Relaxed structures from a DFT study of Rh(acac)3 adsorbed on Rh(211) precovered with 5.6 NH per nm²

They can include metastable forms and reference structures, such as a clean host or a free molecule. Learned potentials proposed many of the starting structures, and made any amorphous part.

A slab (C15H31N10O6Rh121), relaxed in rev-vdW-DF2 with the first 60 atoms held:
183
Lattice="13.4753 0 0 -2.6951 13.2031 0 0 0 30" pbc="T T F"
Rh 6.738 0 6
Rh -0.27 1.32 6
Rh 6.199 2.641 6
Rh -0.808 3.961 6
Rh 5.66 5.281 6
Rh -1.347 6.601 6
Rh 5.121 7.922 6
Rh -1.887 9.242 6
Rh 4.582 10.562 6
Rh -2.426 11.883 6
Rh 2.156 0.44 6.778
Rh 8.624 1.76 6.778
Rh 1.617 3.081 6.778
Rh 8.085 4.401 6.778
Rh 1.078 5.721 6.778
Rh 7.546 7.042 6.778
Rh 0.539 8.362 6.778
Rh 7.007 9.682 6.778
Rh 0 11.002 6.778
Rh 6.468 12.323 6.778
Rh 11.05 0.88 7.556
Rh 4.043 2.2 7.556
Rh 10.511 3.521 7.556
Rh 3.504 4.841 7.556
Rh 9.972 6.161 7.556
Rh 2.965 7.482 7.556
Rh 9.433 8.802 7.556
Rh 2.426 10.122 7.556
Rh 8.894 11.443 7.556
Rh 1.887 12.763 7.556
Rh 0 0 8.334
Rh 6.468 1.32 8.334
Rh -0.539 2.641 8.334
Rh 5.929 3.961 8.334
Rh -1.078 5.281 8.334
Rh 5.39 6.601 8.334
Rh -1.617 7.922 8.334
Rh 4.851 9.242 8.334
Rh -2.156 10.562 8.334
Rh 4.312 11.883 8.334
Rh 8.894 0.44 9.112
Rh 1.887 1.76 9.112
Rh 8.355 3.081 9.112
Rh 1.347 4.401 9.112
Rh 7.816 5.721 9.112
Rh 0.808 7.042 9.112
Rh 7.277 8.362 9.112
Rh 0.27 9.682 9.112
Rh 6.738 11.002 9.112
Rh -0.269 12.323 9.112
Rh 4.312 0.88 9.89
Rh 10.78 2.2 9.89
Rh 3.773 3.521 9.89
Rh 10.241 4.841 9.89
Rh 3.234 6.161 9.89
Rh 9.702 7.482 9.89
Rh 2.695 8.802 9.89
Rh 9.163 10.122 9.89
Rh 2.156 11.443 9.89
Rh 8.624 12.763 9.89
Rh 6.72 0 10.639
Rh 13.185 1.322 10.641
Rh 12.112 6.597 10.639
Rh 5.102 7.924 10.64
Rh 6.181 2.634 10.669
Rh 12.648 3.954 10.671
Rh 5.644 5.282 10.658
Rh 11.574 9.239 10.67
Rh 4.564 10.558 10.674
Rh 11.032 11.878 10.672
Rh 2.126 0.43 11.398
Rh 8.605 1.76 11.405
Rh 1.585 3.079 11.438
Rh 8.073 4.398 11.404
Rh 1.053 5.705 11.426
Rh 7.515 7.037 11.413
Rh 0.511 8.362 11.42
Rh 6.985 9.681 11.44
Rh -0.015 10.995 11.424
Rh 6.442 12.314 11.412
Rh 11.019 0.88 12.166
Rh 4.035 2.214 12.173
Rh 10.513 3.524 12.155
Rh 3.523 4.833 12.159
Rh 9.946 6.158 12.175
Rh 2.939 7.471 12.164
Rh 9.443 8.819 12.169
Rh 2.429 10.124 12.159
Rh 8.903 11.426 12.178
Rh 1.861 12.745 12.16
Rh 13.428 0.012 13.015
Rh 6.466 1.306 13.046
Rh 5.937 3.974 13.027
Rh -1.604 7.913 13.038
Rh 11.313 10.573 13.044
Rh -0.535 2.637 13.063
Rh -1.053 5.279 13.064
Rh 5.396 6.619 13.054
Rh 4.852 9.242 13.055
Rh 4.321 11.887 13.05
Rh 8.908 0.454 13.677
Rh 1.914 1.754 13.749
Rh 7.788 5.703 13.688
Rh 0.834 7.048 13.686
Rh 7.31 8.336 13.745
Rh 8.27 3.076 13.768
Rh 1.341 4.379 13.793
Rh 0.218 9.697 13.764
Rh 6.69 11.021 13.775
Rh -0.356 12.305 13.787
Rh 4.285 0.843 14.53
Rh 3.822 3.515 14.478
Rh 10.228 4.854 14.541
Rh 9.75 7.455 14.544
N 12.571 1.238 14.614
Rh 10.763 2.196 14.563
Rh 3.248 6.181 14.572
N 11.531 6.449 14.593
N 4.5 7.799 14.603
Rh 2.704 8.772 14.567
Rh 9.134 10.13 14.58
Rh 2.19 11.427 14.573
Rh 8.642 12.815 14.558
N 3.401 13.114 14.587
N 2.454 0.502 15.17
H 6.681 0.034 15.426
N 9.359 3.303 15.384
N 2.476 4.585 15.411
H 12.121 6.583 15.425
H 5.085 7.922 15.438
N 8.363 8.489 15.426
N 1.306 9.872 15.392
N 7.749 11.315 15.415
H 13.156 1.354 15.455
H -0.291 4.266 16.059
H 2.162 0.423 16.162
H 5.383 2.424 16.307
H 8.989 3.249 16.34
H 2.214 4.462 16.4
H 7.978 8.385 16.373
H 0.97 9.81 16.36
H 10.775 11.129 16.416
H 7.366 11.255 16.366
H -0.944 11.022 16.57
H 11.904 3.5 16.999
C -0.727 4.202 17.076
C -1.875 11.024 17.15
C 5.595 2.624 17.381
H 12.374 5.192 17.371
H 5.489 3.712 17.517
H 6.627 2.325 17.604
H -2.016 10.058 17.655
O 0.588 2.434 17.866
O -1.026 13.088 17.908
O 3.367 2.162 17.951
C 0.291 3.672 18.041
C -1.899 12.164 18.125
C 4.592 1.903 18.238
C 0.837 4.533 19.01
H 0.491 5.565 18.978
Rh 1.859 1.49 19.102
C 5.046 1.034 19.245
H 9.958 11.3 19.184
C 10.621 12.164 19.152
H 6.124 0.899 19.312
C 1.736 4.211 20.04
C 10.411 13.152 20.127
C 4.273 0.335 20.187
O 3.001 0.39 20.326
O 0.307 1.026 20.283
O 2.226 3.055 20.293
H 1.724 6.256 20.773
H 3.291 5.4 20.903
H 11.284 0.625 21.024
C 2.199 5.292 20.984
H 1.886 11.596 21.031
H 8.749 12.045 20.981
H 3.349 12.626 21.057
C 9.291 12.986 21.122
C 2.259 12.621 21.172
H 1.979 4.993 22.019
H 9.701 13.023 22.142
H 1.997 12.923 22.196

A slab (C15H31N10O6Rh121), relaxed in rev-vdW-DF2 with the first 60 atoms held:
183
Lattice="13.4753 0 0 -2.6951 13.2031 0 0 0 30" pbc="T T F"
Rh 6.738 0 6
Rh -0.27 1.32 6
Rh 6.199 2.641 6
Rh -0.808 3.961 6
Rh 5.66 5.281 6
Rh -1.347 6.601 6
Rh 5.121 7.922 6
Rh -1.887 9.242 6
Rh 4.582 10.562 6
Rh -2.426 11.883 6
Rh 2.156 0.44 6.778
Rh 8.624 1.76 6.778
Rh 1.617 3.081 6.778
Rh 8.085 4.401 6.778
Rh 1.078 5.721 6.778
Rh 7.546 7.042 6.778
Rh 0.539 8.362 6.778
Rh 7.007 9.682 6.778
Rh 0 11.002 6.778
Rh 6.468 12.323 6.778
Rh 11.05 0.88 7.556
Rh 4.043 2.2 7.556
Rh 10.511 3.521 7.556
Rh 3.504 4.841 7.556
Rh 9.972 6.161 7.556
Rh 2.965 7.482 7.556
Rh 9.433 8.802 7.556
Rh 2.426 10.122 7.556
Rh 8.894 11.443 7.556
Rh 1.887 12.763 7.556
Rh 0 0 8.334
Rh 6.468 1.32 8.334
Rh -0.539 2.641 8.334
Rh 5.929 3.961 8.334
Rh -1.078 5.281 8.334
Rh 5.39 6.601 8.334
Rh -1.617 7.922 8.334
Rh 4.851 9.242 8.334
Rh -2.156 10.562 8.334
Rh 4.312 11.883 8.334
Rh 8.894 0.44 9.112
Rh 1.887 1.76 9.112
Rh 8.355 3.081 9.112
Rh 1.347 4.401 9.112
Rh 7.816 5.721 9.112
Rh 0.808 7.042 9.112
Rh 7.277 8.362 9.112
Rh 0.27 9.682 9.112
Rh 6.738 11.002 9.112
Rh -0.269 12.323 9.112
Rh 4.312 0.88 9.89
Rh 10.78 2.2 9.89
Rh 3.773 3.521 9.89
Rh 10.241 4.841 9.89
Rh 3.234 6.161 9.89
Rh 9.702 7.482 9.89
Rh 2.695 8.802 9.89
Rh 9.163 10.122 9.89
Rh 2.156 11.443 9.89
Rh 8.624 12.763 9.89
Rh 6.721 0 10.638
Rh 13.185 1.322 10.641
Rh 12.112 6.597 10.639
Rh 5.102 7.924 10.64
Rh 6.181 2.634 10.669
Rh 12.649 3.954 10.671
Rh 5.644 5.282 10.658
Rh 11.574 9.24 10.67
Rh 4.564 10.558 10.673
Rh 11.031 11.879 10.672
Rh 2.126 0.431 11.398
Rh 8.605 1.76 11.405
Rh 1.585 3.079 11.438
Rh 8.073 4.398 11.404
Rh 1.053 5.705 11.426
Rh 7.515 7.037 11.413
Rh 0.511 8.362 11.42
Rh 6.984 9.681 11.441
Rh -0.015 10.996 11.425
Rh 6.443 12.314 11.412
Rh 11.02 0.88 12.166
Rh 4.035 2.214 12.172
Rh 10.513 3.524 12.155
Rh 3.523 4.834 12.159
Rh 9.946 6.158 12.175
Rh 2.939 7.472 12.165
Rh 9.443 8.819 12.169
Rh 2.429 10.125 12.159
Rh 8.903 11.426 12.179
Rh 1.861 12.746 12.159
Rh 13.428 0.012 13.016
Rh 6.467 1.306 13.045
Rh 5.937 3.974 13.028
Rh -1.604 7.913 13.038
Rh 11.311 10.573 13.045
Rh 4.322 11.887 13.049
Rh -0.535 2.637 13.063
Rh -1.053 5.279 13.063
Rh 5.396 6.619 13.054
Rh 4.851 9.242 13.057
Rh 8.909 0.453 13.677
Rh 1.915 1.755 13.749
Rh 7.788 5.703 13.688
Rh 0.834 7.049 13.686
Rh 7.31 8.336 13.745
Rh 8.269 3.075 13.768
Rh 1.342 4.38 13.793
Rh 0.216 9.697 13.761
Rh 6.691 11.021 13.775
Rh -0.356 12.306 13.789
Rh 4.288 0.847 14.529
Rh 3.823 3.516 14.478
Rh 10.228 4.853 14.541
Rh 9.749 7.453 14.543
N 12.572 1.239 14.614
Rh 10.762 2.195 14.563
Rh 3.248 6.183 14.572
N 11.531 6.449 14.593
N 4.497 7.803 14.604
Rh 2.7 8.775 14.57
Rh 9.132 10.126 14.581
Rh 2.19 11.431 14.569
Rh 8.644 12.815 14.56
N 3.403 13.114 14.585
N 2.458 0.505 15.171
H 6.683 0.033 15.424
N 9.358 3.303 15.384
N 2.478 4.586 15.411
H 12.12 6.582 15.425
H 5.082 7.924 15.439
N 8.36 8.485 15.427
N 1.3 9.881 15.389
N 7.753 11.315 15.416
H 13.156 1.354 15.457
H -0.27 4.256 16.032
H 2.173 0.428 16.164
H -1.474 11.235 16.173
H 8.987 3.249 16.34
H 5.408 2.328 16.36
H 2.214 4.467 16.4
H 7.974 8.378 16.373
H 0.948 9.84 16.352
H 7.365 11.255 16.366
H 11.922 3.465 16.947
C -0.716 4.174 17.044
H 10.696 10.411 17.071
C -1.829 10.952 17.177
H 12.373 5.156 17.348
C 5.633 2.495 17.434
H 5.576 3.584 17.592
H -1.085 10.262 17.613
H 6.652 2.148 17.651
O 0.611 2.408 17.821
O -1.024 13.037 17.904
O 3.387 2.09 17.975
C 0.295 3.639 18.012
C -1.952 12.156 18.065
C 4.601 1.804 18.282
C 0.813 4.49 19.005
H 0.455 5.519 18.983
H 9.755 11.413 18.963
C 10.476 12.229 18.993
Rh 1.84 1.449 19.089
C 5.016 0.937 19.307
H 6.09 0.78 19.397
C 12.959 0.015 19.969
C 1.702 4.165 20.043
C 4.21 0.265 20.24
O 0.231 1.027 20.207
O 2.936 0.342 20.35
O 2.196 3.009 20.29
H 11.085 0.781 20.657
H 8.493 12.2 20.71
H 1.655 6.197 20.809
H 3.234 5.365 20.929
C 9.052 13.13 20.862
C 2.144 5.237 21.006
H 1.789 11.529 21.105
H 3.253 12.555 21.172
C 2.16 12.554 21.252
H 12.058 0.003 21.913
H 1.927 4.918 22.035
H 1.866 12.864 22.265

A slab (C15H31N10O6Rh121), relaxed in rev-vdW-DF2 with the first 60 atoms held:
183
Lattice="13.4753 0 0 -2.6951 13.2031 0 0 0 30" pbc="T T F"
Rh 6.738 0 6
Rh -0.27 1.32 6
Rh 6.199 2.641 6
Rh -0.808 3.961 6
Rh 5.66 5.281 6
Rh -1.347 6.601 6
Rh 5.121 7.922 6
Rh -1.887 9.242 6
Rh 4.582 10.562 6
Rh -2.426 11.883 6
Rh 2.156 0.44 6.778
Rh 8.624 1.76 6.778
Rh 1.617 3.081 6.778
Rh 8.085 4.401 6.778
Rh 1.078 5.721 6.778
Rh 7.546 7.042 6.778
Rh 0.539 8.362 6.778
Rh 7.007 9.682 6.778
Rh 0 11.002 6.778
Rh 6.468 12.323 6.778
Rh 11.05 0.88 7.556
Rh 4.043 2.2 7.556
Rh 10.511 3.521 7.556
Rh 3.504 4.841 7.556
Rh 9.972 6.161 7.556
Rh 2.965 7.482 7.556
Rh 9.433 8.802 7.556
Rh 2.426 10.122 7.556
Rh 8.894 11.443 7.556
Rh 1.887 12.763 7.556
Rh 0 0 8.334
Rh 6.468 1.32 8.334
Rh -0.539 2.641 8.334
Rh 5.929 3.961 8.334
Rh -1.078 5.281 8.334
Rh 5.39 6.601 8.334
Rh -1.617 7.922 8.334
Rh 4.851 9.242 8.334
Rh -2.156 10.562 8.334
Rh 4.312 11.883 8.334
Rh 8.894 0.44 9.112
Rh 1.887 1.76 9.112
Rh 8.355 3.081 9.112
Rh 1.347 4.401 9.112
Rh 7.816 5.721 9.112
Rh 0.808 7.042 9.112
Rh 7.277 8.362 9.112
Rh 0.27 9.682 9.112
Rh 6.738 11.002 9.112
Rh -0.269 12.323 9.112
Rh 4.312 0.88 9.89
Rh 10.78 2.2 9.89
Rh 3.773 3.521 9.89
Rh 10.241 4.841 9.89
Rh 3.234 6.161 9.89
Rh 9.702 7.482 9.89
Rh 2.695 8.802 9.89
Rh 9.163 10.122 9.89
Rh 2.156 11.443 9.89
Rh 8.624 12.763 9.89
Rh 6.719 0.001 10.64
Rh 13.185 1.322 10.641
Rh 12.113 6.597 10.64
Rh 5.102 7.924 10.64
Rh 6.18 2.634 10.667
Rh 12.649 3.955 10.67
Rh 5.644 5.28 10.66
Rh 11.576 9.241 10.67
Rh 4.563 10.558 10.675
Rh 11.033 11.879 10.669
Rh 2.125 0.431 11.399
Rh 8.603 1.759 11.408
Rh 1.586 3.078 11.44
Rh 8.072 4.395 11.405
Rh 1.053 5.707 11.425
Rh 7.518 7.033 11.409
Rh 0.511 8.363 11.42
Rh 6.984 9.685 11.435
Rh -0.014 11 11.429
Rh 6.441 12.315 11.413
Rh 11.016 0.879 12.167
Rh 4.035 2.217 12.178
Rh 10.513 3.523 12.157
Rh 3.522 4.836 12.159
Rh 9.948 6.154 12.172
Rh 2.94 7.474 12.167
Rh 9.444 8.815 12.163
Rh 2.43 10.126 12.161
Rh 8.901 11.427 12.171
Rh 1.858 12.747 12.165
Rh 13.425 0.013 13.016
Rh 5.934 3.969 13.03
Rh -1.602 7.916 13.037
Rh -2.16 10.575 13.041
Rh 6.459 1.306 13.05
Rh -0.538 2.641 13.056
Rh -1.052 5.283 13.064
Rh 5.395 6.617 13.05
Rh 4.852 9.241 13.061
Rh 4.321 11.886 13.05
Rh 8.908 0.451 13.679
Rh 1.915 1.758 13.741
Rh 7.793 5.699 13.69
Rh 0.836 7.053 13.686
Rh 7.299 8.334 13.73
Rh 8.271 3.071 13.768
Rh 1.34 4.386 13.786
Rh 0.218 9.699 13.766
Rh 6.692 11.015 13.781
Rh -0.359 12.308 13.793
Rh 3.812 3.52 14.484
Rh 9.752 7.443 14.542
Rh 9.152 10.121 14.548
Rh 4.28 0.862 14.55
N 12.568 1.217 14.595
Rh 10.771 2.19 14.57
Rh 10.241 4.845 14.553
Rh 3.25 6.19 14.567
N 11.534 6.442 14.599
N 4.505 7.807 14.617
Rh 2.705 8.781 14.575
Rh 2.183 11.441 14.567
Rh 8.636 12.795 14.569
N 3.391 13.135 14.583
N 2.439 0.508 15.19
H 6.676 0.073 15.414
H 13.166 1.333 15.422
N 9.361 3.295 15.383
N 2.462 4.6 15.412
H 12.115 6.566 15.438
N 8.36 8.49 15.375
N 1.303 9.884 15.395
N 7.771 11.276 15.41
H 5.09 7.932 15.456
H 7.088 5.648 16.038
H 2.119 0.462 16.165
H 4.895 11.322 16.205
H 9.003 3.24 16.343
H 7.981 8.399 16.331
H 2.133 4.521 16.382
H 0.941 9.822 16.353
H 7.432 11.117 16.376
H 10.894 10.59 16.467
H 5.505 5.754 16.825
C 6.56 5.493 17.006
C 4.877 11.73 17.233
H 5.549 12.603 17.25
H 6.63 4.428 17.261
H -1.858 9.21 17.294
C 11.232 10.228 17.46
H 3.851 12.04 17.469
H -1.44 10.885 17.821
O 6.934 7.641 17.877
C 7.159 6.381 18.054
O 9.193 9.284 18.13
O 6.628 10.399 18.05
C 5.377 10.681 18.184
C 10.061 10.189 18.403
H 3.456 10.445 19.043
H 8.016 4.739 19.084
C 7.912 5.823 19.097
C 4.485 10.092 19.09
Rh 7.527 9.023 19.217
C 9.982 11.116 19.456
H 10.801 11.829 19.534
C 4.761 9.104 20.052
C 8.557 6.495 20.15
O 5.899 8.571 20.293
O 8.536 7.754 20.387
C 8.973 11.216 20.428
O 7.935 10.472 20.537
H 3.49 7.513 20.704
H 2.703 9.119 20.749
H 9.335 4.628 20.943
C 3.643 8.582 20.918
C 9.373 5.705 21.142
H 10.419 6.043 21.103
H 8.184 12.938 21.423
H 9.974 12.892 21.382
C 9.067 12.285 21.487
H 3.928 8.664 21.977
H 9.005 5.904 22.159
H 9.053 11.817 22.481

A slab (C15H31N10O6Rh121), relaxed in rev-vdW-DF2 with the first 60 atoms held:
183
Lattice="13.4753 0 0 -2.6951 13.2031 0 0 0 30" pbc="T T F"
Rh 6.738 0 6
Rh -0.27 1.32 6
Rh 6.199 2.641 6
Rh -0.808 3.961 6
Rh 5.66 5.281 6
Rh -1.347 6.601 6
Rh 5.121 7.922 6
Rh -1.887 9.242 6
Rh 4.582 10.562 6
Rh -2.426 11.883 6
Rh 2.156 0.44 6.778
Rh 8.624 1.76 6.778
Rh 1.617 3.081 6.778
Rh 8.085 4.401 6.778
Rh 1.078 5.721 6.778
Rh 7.546 7.042 6.778
Rh 0.539 8.362 6.778
Rh 7.007 9.682 6.778
Rh 0 11.002 6.778
Rh 6.468 12.323 6.778
Rh 11.05 0.88 7.556
Rh 4.043 2.2 7.556
Rh 10.511 3.521 7.556
Rh 3.504 4.841 7.556
Rh 9.972 6.161 7.556
Rh 2.965 7.482 7.556
Rh 9.433 8.802 7.556
Rh 2.426 10.122 7.556
Rh 8.894 11.443 7.556
Rh 1.887 12.763 7.556
Rh 0 0 8.334
Rh 6.468 1.32 8.334
Rh -0.539 2.641 8.334
Rh 5.929 3.961 8.334
Rh -1.078 5.281 8.334
Rh 5.39 6.601 8.334
Rh -1.617 7.922 8.334
Rh 4.851 9.242 8.334
Rh -2.156 10.562 8.334
Rh 4.312 11.883 8.334
Rh 8.894 0.44 9.112
Rh 1.887 1.76 9.112
Rh 8.355 3.081 9.112
Rh 1.347 4.401 9.112
Rh 7.816 5.721 9.112
Rh 0.808 7.042 9.112
Rh 7.277 8.362 9.112
Rh 0.27 9.682 9.112
Rh 6.738 11.002 9.112
Rh -0.269 12.323 9.112
Rh 4.312 0.88 9.89
Rh 10.78 2.2 9.89
Rh 3.773 3.521 9.89
Rh 10.241 4.841 9.89
Rh 3.234 6.161 9.89
Rh 9.702 7.482 9.89
Rh 2.695 8.802 9.89
Rh 9.163 10.122 9.89
Rh 2.156 11.443 9.89
Rh 8.624 12.763 9.89
Rh 6.183 2.635 10.649
Rh 5.637 5.281 10.624
Rh 12.113 6.599 10.628
Rh 4.577 10.558 10.642
Rh -2.419 11.881 10.648
Rh 13.194 1.317 10.664
Rh 12.652 3.953 10.669
Rh 5.091 7.911 10.679
Rh 11.58 9.237 10.664
Rh 4.032 13.2 10.668
Rh 2.131 0.435 11.417
Rh 8.608 1.756 11.423
Rh 1.614 3.073 11.379
Rh 8.057 4.393 11.399
Rh 1.061 5.708 11.393
Rh 7.513 7.038 11.406
Rh 0.507 8.377 11.445
Rh 6.991 9.674 11.428
Rh -0.006 10.998 11.399
Rh 6.45 12.317 11.421
Rh 11.052 0.885 12.188
Rh 4.04 2.174 12.21
Rh 10.525 3.503 12.167
Rh 3.479 4.821 12.218
Rh 9.947 6.155 12.154
Rh 2.966 7.479 12.191
Rh 9.426 8.818 12.166
Rh 2.41 10.126 12.169
Rh 8.894 11.447 12.189
Rh 1.877 12.76 12.223
Rh 6.46 1.324 13.008
Rh 5.949 3.98 13.009
Rh -1.073 5.3 13.014
Rh 11.861 7.888 13.019
Rh 10.72 13.19 12.992
Rh 12.888 2.627 13.14
Rh 5.403 6.596 13.071
Rh 4.82 9.19 13.109
Rh 11.246 10.538 13.061
Rh 4.265 11.91 13.118
Rh 8.293 3.105 13.75
Rh 1.348 4.391 13.748
Rh 7.853 5.723 13.668
Rh 0.865 6.984 13.669
Rh -0.318 12.357 13.749
Rh 8.837 0.462 13.759
Rh 1.885 1.732 13.78
Rh 7.262 8.3 13.782
Rh 6.722 10.997 13.837
Rh 0.177 9.629 13.959
Rh 3.862 3.509 14.484
Rh 10.277 4.888 14.531
Rh 9.746 7.448 14.539
Rh 2.607 8.741 14.467
N 4.909 10.622 14.482
Rh 2.059 11.443 14.492
Rh 4.278 0.867 14.552
Rh 10.721 2.248 14.579
N 5.091 5.172 14.575
Rh 3.22 6.162 14.588
N 11.541 6.492 14.575
Rh 9.143 10.064 14.579
Rh 8.641 12.78 14.563
N 0.588 2.864 14.718
N -1.202 10.862 14.686
N 9.938 0.671 15.418
N 9.341 3.433 15.407
H 5.663 5.174 15.437
H -1.355 6.633 15.408
N 8.345 8.444 15.438
N 1.434 9.889 15.545
H 4.59 10.573 15.457
N 7.867 11.23 15.482
H -1.613 10.818 15.629
H 0.331 2.836 15.714
H 7.101 2.143 15.855
H 6.847 0.448 16.339
H 5.824 7.422 16.332
H 9.545 0.58 16.365
C 5.073 1.675 16.362
O 4.665 2.989 16.404
H 8.952 3.394 16.357
H -0.175 5.324 16.41
H 0.402 7.043 16.36
H 7.991 8.345 16.396
H 7.49 11.172 16.438
C 6.553 1.488 16.55
H 1.092 9.847 16.515
C 4.152 0.637 16.744
H -1.538 13.063 16.715
C 2.966 6.531 16.847
H 2.652 7.577 16.761
H 1.861 12.821 16.822
C 1.902 5.574 16.885
C 0.483 6.072 16.876
O 2.025 4.32 17.116
C 5.255 7.497 17.278
H 4.729 8.463 17.251
H -0.284 11.938 17.283
C 2.911 0.825 17.432
C 4.281 6.353 17.372
C -0.772 12.899 17.495
H 6.812 1.755 17.59
O 4.73 5.295 17.931
H 0.169 6.193 17.929
Rh 3.646 3.591 18.042
O 2.563 1.882 18.058
H 5.956 7.459 18.123
H -1.27 12.88 18.473
O 5.165 2.775 19.073
O 2.67 4.274 19.674
C 5.236 2.835 20.35
H 7.364 2.669 20.528
H 6.503 1.123 20.59
C 6.465 2.172 20.922
C 3.123 4.103 20.858
C 4.311 3.441 21.214
H 2.126 5.768 21.762
H 1.251 4.235 21.886
C 2.25 4.69 21.939
H 6.484 2.207 22.017
H 4.538 3.391 22.278
H 2.668 4.533 22.94
